{"compound": "LiGd2RuO6", "space_group": "P21/c", "method": "r2SCAN", "avg. Bader charge (Li) [e]": 0.90, "avg. Bader charge (Gd) [e]": 2.18, "avg. Bader charge (Ru) [e]": 2.06, "avg. Bader charge (O) [e]": -1.22}
{"compound": "BaPb2MnBr8", "space_group": "P2/m", "method": "r²SCAN+U+rVV10", "hole effective mass along a direction 13° from [101] [m_0]": 0.58, "hole effective mass along a direction 15° from [10−1] [m_0]": 1.8, "b-axis hole effective mass [m_0]": 4.6}
{"compound": "Ti5AgSb3", "space_group": "P63/mcm", "method": "r2SCAN", "bulk elastic modulus [GPa]": 111}
{"compound": "CoNi2B", "space_group": "Cmcm", "method": "r2SCAN", "mean atomic volume [Å3/atom]": 9.2}
{"compound": "Zr4GeP2", "space_group": "Cmcm", "method": "r2SCAN", "heat of formation [eV/atom]": -1.20}
{"compound": "MgCoGe2O6", "space_group": "P-1", "method": "r²SCAN+U", "elastic constant C11 [GPa]": 253, "elastic constant C12 [GPa]": 84.3, "elastic constant C13 [GPa]": 87.3, "elastic constant C22 [GPa]": 230, "elastic constant C23 [GPa]": 92.9, "elastic constant C33 [GPa]": 223}
{"compound": "Mg4NiCu", "space_group": "P6222", "method": "r2SCAN", "remark": "metallic, and in good metals electrons carry most of the heat", "ratio of bulk modulus to shear modulus": 2.02, "longitudinal wave speed cL [km/s]": 5.58, "shear-wave speed cs [km/s]": 3.05, "average sound velocity [km/s]": 3.40, "Debye temp. [K]": 392, "minimum lattice thermal conductivity [W/mK]": 0.98}
{"compound": "CaLa2ScBi4", "space_group": "P2/m", "method": "r²SCAN+rVV10", "mean Bader atomic volume of calcium [Å^3]": 15.0, "mean Bader atomic volume of lanthanum [Å^3]": 25.0, "mean Bader atomic volume of scandium [Å^3]": 13.8, "mean Bader atomic volume of bismuth [Å^3]": 46.5}
{"compound": "La3Al4Sn2", "space_group": "P-62m", "method": "r2SCAN", "avg. Bader charge (La) [e]": 1.25, "avg. Bader charge (Al) [e]": -0.18, "avg. Bader charge (Sn) [e]": -1.51}
{"compound": "Ba3Fe2NbO9", "space_group": "P-3m1", "method": "r2SCAN", "average spin moment ms per Fe site including the moments it induces [μ_B]": 4.48}
{"compound": "Sc4SiS2", "space_group": "Cmcm", "method": "r2SCAN", "shear modulus μ [GPa]": 52.0, "tensile modulus [GPa]": 132, "ν": 0.27, "density [g/cm^3]": 3.35, "bulk modulus under hydrostatic loading [GPa]": 95.1, "AU": 0.44}
{"compound": "La2Cu2Ga", "space_group": "Immm", "method": "r2SCAN", "elastic constant C11 [GPa]": 107, "elastic constant C12 [GPa]": 53.8, "elastic constant C13 [GPa]": 60.6, "elastic constant C22 [GPa]": 73.7, "elastic constant C23 [GPa]": 51.1, "elastic constant C33 [GPa]": 78.4}
{"compound": "CsNpVI6", "space_group": "P312", "method": "r²SCAN+U+rVV10", "mean atomic volume [Å3/atom]": 48.5}
{"compound": "Ti2Ni2Pt", "space_group": "P4/mbm", "method": "r2SCAN", "mean imaginary dielectric constant ε₂ due to interband transitions at wavelengths of 800 to 2500 nm": 41}
{"compound": "PtAu8Zn2", "space_group": "C2/m", "method": "r2SCAN", "mean imaginary dielectric constant ε₂ due to interband transitions at wavelengths of 800 to 2500 nm": 26}
{"compound": "SrScRh2", "space_group": "P4/mmm", "method": "r2SCAN", "R(450 nm) [%]": 39, "R(550 nm) [%]": 46, "R(633 nm) [%]": 52, "R(650 nm) [%]": 53}
{"compound": "MgZnAl", "space_group": "P-62m", "method": "r2SCAN", "Zn 3d contribution to N(EF) in states per eV per Zn atom": 0.008, "Al 3p contribution to N(EF) in states per eV per Al atom": 0.44}
{"compound": "HfZr3C2S2", "space_group": "P3m1", "method": "r2SCAN", "avg. Bader charge (Hf) [e]": 1.89, "avg. Bader charge (Zr) [e]": 1.80, "avg. Bader charge (C) [e]": -2.23, "avg. Bader charge (S) [e]": -1.42}
{"compound": "Ba2IrPdGa6", "space_group": "R-3m", "method": "r2SCAN", "remark": "metallic, and in good metals electrons carry most of the heat", "ratio of bulk modulus to shear modulus": 2.07, "longitudinal wave speed cL [km/s]": 4.16, "shear-wave speed cs [km/s]": 2.25, "average sound velocity [km/s]": 2.51, "Debye temp. [K]": 266, "minimum lattice thermal conductivity [W/mK]": 0.61}
{"compound": "Ca4AgZn3", "space_group": "R-3m", "method": "r2SCAN", "occupation n_4d per Ag atom": 9.9, "occupied Ag 4d band centre relative to EF [eV]": -4.95, "occupation n_3d per Zn atom": 10, "occupied Zn 3d band centre relative to EF [eV]": -7.16}
{"compound": "Mg8AgZn2", "space_group": "Immm", "method": "r2SCAN", "EFG tensor eigenvalue Vzz for Ag [×10²¹ V/m²]": -3.24, "electric field gradient asymmetry η at the silver nucleus": 0.42, "EFG tensor eigenvalue Vzz for Zn [×10²¹ V/m²]": -1.24, "electric field gradient asymmetry η at the zinc nucleus": 0.98, "abs(CQ) for Zn [MHz]": 3.66, "highest-frequency Zn NQR line [MHz]": 0.972}
{"compound": "Sc3Mg3Ag2", "space_group": "Pmmm", "method": "r2SCAN", "ħω_p [eV]": 3.69, "root mean square (RMS) electron velocity on the Fermi surface [×10⁵ m/s]": 3.99, "ρ0 × λ [×10⁻¹⁶ Ω m²]": 15.5, "minimum plasma frequency [eV]": 3.41, "ωp,max [eV]": 4.15, "ρ0λ along the best axis [×10⁻¹⁶ Ω m²]": 13.0}
{"compound": "LaCo2Ga2", "space_group": "P4/nmm", "method": "r2SCAN", "heat of formation [eV/atom]": -0.29}
{"compound": "PuAu2Zn", "space_group": "R-3m", "method": "r2SCAN", "calculated Eg [eV]": 0.00}
{"compound": "ZrTi2As", "space_group": "Cmcm", "method": "r2SCAN", "abs(CQ) for Ti [MHz]": 11.7, "highest-frequency Ti NQR line [MHz]": 2.32, "EFG tensor eigenvalue Vzz for As [×10²¹ V/m²]": -1.73, "electric field gradient asymmetry η at the arsenic nucleus": 0.55, "abs(CQ) for As [MHz]": 13.0, "highest-frequency As NQR line [MHz]": 6.83}
{"compound": "CrVO3", "space_group": "P1", "method": "r²SCAN+U", "ΔE_hull [meV per atom]": 5, "density [g/cm^3]": 5.05}
{"compound": "Cu6GaGe", "space_group": "Pmm2", "method": "r2SCAN", "interband ε2 at 0.5 eV": 101, "interband ε2 at 0.75 eV": 45, "interband ε2 at 1 eV": 21, "interband ε2 at 1.25 eV": 11, "interband ε2 at 1.5 eV": 6.9, "interband ε2 at 2 eV": 6.3}
{"compound": "GdScS2I2", "space_group": "Pmm2", "method": "r²SCAN+rVV10", "avg. Bader charge (Gd) [e]": 1.90, "avg. Bader charge (Sc) [e]": 1.87, "avg. Bader charge (S) [e]": -1.27, "avg. Bader charge (I) [e]": -0.61}
{"compound": "Y5GeBi4", "space_group": "I4/m", "method": "r²SCAN+rVV10", "remark": "metallic, and in good metals electrons carry most of the heat", "ratio of bulk modulus to shear modulus": 1.95, "longitudinal wave speed cL [km/s]": 3.73, "shear-wave speed cs [km/s]": 2.06, "average sound velocity [km/s]": 2.29, "Debye temp. [K]": 220, "minimum lattice thermal conductivity [W/mK]": 0.45}
{"compound": "Co3Pd5", "space_group": "P4/mmm", "method": "r2SCAN", "magnetic moment [Bohr magnetons per atom]": 0.98}
{"compound": "Zr5TiAl3", "space_group": "P63/mcm", "method": "r2SCAN", "elastic constant C11 [GPa]": 192, "elastic constant C12 [GPa]": 90.4, "elastic constant C13 [GPa]": 48.4, "elastic constant C33 [GPa]": 203, "elastic constant C44 [GPa]": 60.0}
{"compound": "Ca2CoZrO6", "space_group": "P21/c", "method": "r²SCAN+U", "bulk elastic modulus [GPa]": 179}